K2CuAgHf2S6 (space group Amm2); PET-OMat-S (machine-learned potential) (remark: doubtful: the cell and its end members may not have kept one structure); E_mix (ref. KCuHfS3 and KAgHfS3, both Cmcm) 2.184 meV atom⁻¹